Simulation summary

## free-standing 2H-WSe2 monolayer with Se at the W site
HSE06 results
remark: not checked against measurements
formation energy when neutral (from solid Se and bcc W): 5.52 eV
formation energy when neutral (W-rich): 6.49 eV
formation energy when neutral (Se-rich): 3.57 eV

## free-standing 2H-WS2 monolayer with Bi at the S site
HSE06 results
remark: not checked against measurements
formation energy when neutral (from solid Bi and α-S): 3.05 eV

## 2H-MoS2 (monolayer, free-standing), defect: OH_S
r²SCAN+rVV10 results
remark: a lower bound, as the guest's own compounds aren't counted; not checked against measurements
formation energy when neutral (Mo-rich, with O from O2 gas and H from H2 gas): -1.82 eV
formation energy when neutral (S-rich, with O from O2 gas and H from H2 gas): -0.43 eV